Compound & System & Functional & Remark & Result \\
\hline
surface reaction CH3_ads → CH2_ads + H_ads on Ti5Si3(0001), Si/Ti termination & - & harmonic transition-state theory on r²SCAN+rVV10//rev-vdW-DF2 & the same calculation in rev-vdW-DF2 missed its lab check on barriers; run without spin, with rev-vdW-DF2's change with spin added; the program warned about an electronic state & log10 of the forward rate constant in s⁻¹ at 200 °C 3.1; log10 of the forward rate constant in s⁻¹ at 300 °C 4.9; log10 of the forward rate constant in s⁻¹ at 400 °C 6.2; log₁₀(k_−1/s⁻¹), reverse step, per site with θ = 1 for each reacting adsorbate, T = 300 °C -2.5 \\
reaction Al(C2H5)3* → Al(C2H5)2* + C2H5* on Al-terminated θ-CuAl2(001) precovered with 1.1 iPr-amd per nm² & 1.83 nm² cell, iPr-amd: N,N'-diisopropylacetamidinate & harmonic transition-state theory on optB88-vdW//rev-vdW-DF2 & the same calculation in rev-vdW-DF2 missed its lab check on clean surfaces' barriers; the surface itself rearranges; the layer rearranges into a higher form than its reference, and a lower one may exist; no saddle was found on the path; may be too fast, as any rise to the separated fragments isn't counted & log10 of the forward rate constant in s⁻¹ at 200 °C 11.8; log10 of the forward rate constant in s⁻¹ at 300 °C 12.0; log10 of the forward rate constant in s⁻¹ at 400 °C 12.1 \\
SiH2I2* → SiHI2* + H* step on a CoSi(100) slab with Co/Si termination and 0.6 iPr-dad per nm² already adsorbed & 1.56 nm² cell, iPr-dad: 1,4-diisopropyl-1,4-diazabutadiene & harmonic transition-state theory on rev-vdW-DF2 & this method missed its lab check on clean surfaces' barriers; an adsorbed state may be short-lived; it may split as it lands & log10 of the forward rate constant in s⁻¹ at 200 °C 11.1; log10 of the forward rate constant in s⁻¹ at 300 °C 11.5; log10 of the forward rate constant in s⁻¹ at 400 °C 11.8 \\
the reaction Cu(acac)2* + H* → Cu(acac)* + Hacac* on Al/Cu-terminated η2-CuAl(001) (axes b < c < a) & Hacac: acetylacetone (enol), acac: acetylacetonate & harmonic transition-state theory on rev-vdW-DF2 & this method missed its lab check on barriers; the path's real top is probably higher; only an estimate, as no saddle converged & log10 of the forward rate constant in s⁻¹ at 200 °C, per site at unit coverages -3.3; log10 of the forward rate constant in s⁻¹ at 300 °C, per site at unit coverages -0.6; log10 of the forward rate constant in s⁻¹ at 400 °C, per site at unit coverages 1.4; log₁₀(k_−1/s⁻¹), reverse step, per site with θ = 1 for each reacting adsorbate, T = 300 °C -4.0 \\
the reaction C2H4* → 2 CH2* on Al-terminated NiAl(100) & - & harmonic transition-state theory on rev-vdW-DF2 & this method missed its lab check on barriers & log10 of the forward rate constant in s⁻¹ at 200 °C -3.3; log10 of the forward rate constant in s⁻¹ at 300 °C -0.4; log10 of the forward rate constant in s⁻¹ at 400 °C 1.6; log₁₀(k_−1/s⁻¹), reverse step, per site with θ = 1 for each reacting adsorbate, T = 300 °C -4.2; log₁₀ of the surface reaction probability per collision from the gas phase at 300 °C -1.3 \\
reaction Zr(cyclo[C(CH2)CHCHCHCH])* → Zr* + cyclo[C(CH2)CHCHCHCH]* on Al-terminated D023-ZrAl3(110) & - & harmonic transition-state theory on RPBE//rev-vdW-DF2 & a much lower path may exist & log10 of the forward rate constant in s⁻¹ at 200 °C -15.2; log10 of the forward rate constant in s⁻¹ at 300 °C -10.3; log10 of the forward rate constant in s⁻¹ at 400 °C -6.9; log₁₀(k_−1/s⁻¹), reverse step, per site with θ = 1 for each reacting adsorbate, T = 300 °C 6.4 \\
surface reaction between (MeCp)* and O* forming cyclo[C(CH2)CHCHCHCH]* + OH* on Rh (100) & - & harmonic transition-state theory on RPBE//rev-vdW-DF2 & - & log10 of the forward rate constant in s⁻¹ at 200 °C, per site at unit coverages 4.2; log10 of the forward rate constant in s⁻¹ at 300 °C, per site at unit coverages 5.5; log10 of the forward rate constant in s⁻¹ at 400 °C, per site at unit coverages 6.5; log₁₀(k_−1/s⁻¹), reverse step, per site with θ = 1 for each reacting adsorbate, T = 300 °C 3.3 \\
surface reaction CH2C(CH2)NCHC(ad) → CH2C(CH2)N(ad) + CHC(ad) on Si-terminated NiSi2(111) after deposition of 15.6 Si atoms/nm² & 1.15 nm² cell & harmonic transition-state theory on r²SCAN+rVV10//rev-vdW-DF2 & the same calculation in rev-vdW-DF2 missed its lab check on clean surfaces' barriers; the surface itself rearranges; the barrier may be too high, as the path starts above the reactants' lowest state & log10 of the forward rate constant in s⁻¹ at 200 °C -1.5; log10 of the forward rate constant in s⁻¹ at 300 °C 1.2; log10 of the forward rate constant in s⁻¹ at 400 °C 3.1 \\
PtF4* → PtF3* + F* elementary reaction on Si-terminated PtSi ((011) facet, axes b < a < c) with an Pt precoverage of 12.7 per nm² & 1.58 nm² cell & harmonic transition-state theory on r²SCAN+rVV10//rev-vdW-DF2 & the same calculation in rev-vdW-DF2 missed its lab check on clean surfaces' barriers; the surface itself rearranges; the layer rearranges into a lower form than its reference; an adsorbed state may be short-lived; the layer has a lower arrangement that the search missed; counts from the reactant's rearranged layer; the top may be too high, as its layer is in a higher form than the reactant's; the layer is metastable & log10 of the forward rate constant in s⁻¹ at 200 °C 10.7; log10 of the forward rate constant in s⁻¹ at 300 °C 11.1; log10 of the forward rate constant in s⁻¹ at 400 °C 11.4 \\
CH2CH_ads → CH2C_ads + H_ads on aluminum-terminated Ni2Al3(10-11) & - & harmonic transition-state theory on RPBE//rev-vdW-DF2 & - & log10 of the forward rate constant in s⁻¹ at 200 °C 6.6; log10 of the forward rate constant in s⁻¹ at 300 °C 7.8; log10 of the forward rate constant in s⁻¹ at 400 °C 8.6; log₁₀(k_−1/s⁻¹), reverse step, per site with θ = 1 for each reacting adsorbate, T = 300 °C 3.9 \\
reaction Mo(CH2CHCH2)Cp(CO)2* → Mo(CH2CHCH2)Cp(CO)* + CO* on Mo(321) precovered with 6.6 CO per nm² & 1.67 nm² cell & harmonic transition-state theory on rev-vdW-DF2 & this method missed its lab check on clean surfaces' barriers; an adsorbate's ring lies on the surface, and has nearly left its metal; the saddle has no imaginary mode on a rigid slab; the saddle is mainly another motion than the bond's breaking; may be too fast, as any rise to the separated fragments isn't counted & log10 of the forward rate constant in s⁻¹ at 200 °C 10.1; log10 of the forward rate constant in s⁻¹ at 300 °C 10.6; log10 of the forward rate constant in s⁻¹ at 400 °C 10.9 \\
reaction Ru(cyclo[CH2CHCHCHCHCH])(PhEt)* → Ru(PhEt)* + cyclo[CH2CHCHCHCHCH]* on Ru(10-15) & PhEt: ethylbenzene & harmonic transition-state theory on RPBE//rev-vdW-DF2 & an adsorbate's ring lies on the surface, and has nearly left its metal & log10 of the forward rate constant in s⁻¹ at 200 °C 11.1; log10 of the forward rate constant in s⁻¹ at 300 °C 11.4; log10 of the forward rate constant in s⁻¹ at 400 °C 11.6; log₁₀(k_−1/s⁻¹), reverse step, per site with θ = 1 for each reacting adsorbate, T = 300 °C 0.6 \\